Simulation summary

[PBE+D3(BJ)] Ga6AlN3As4 [R3m], (0001) plane strained biaxially by -1%: elastic strain energy = 1.906 meV atom⁻¹, half-trace of the in-plane stress tensor (compression negative) = -1.757 GPa
[GGA-PBEsol] Fe2CoPd [Pmmm]: net magnetization = 1.83 μ_B/atom
[GGA-PBEsol] Ti8N5 [P-4m2]: mean density of states in a window of roughly ±0.4 eV centred on EF = 0.548 states/eV per atom
[HSEsol] Ge2Sb2Te5 [Cm], (001) plane strained biaxially by -2%: theoretical band gap = 0.00 eV [observed: unstrained Ge2Sb2Te5 (amorphous): optical gap 0.7 eV (approximate)]